Computed values

Calculations on V2CAs in P6_3/mmc, hexagonal with r²SCAN yield a superconducting transition temperature for μ* = 0.10 of 3.4 K and a superconducting transition temperature for μ* = 0.16 of 0.90 K.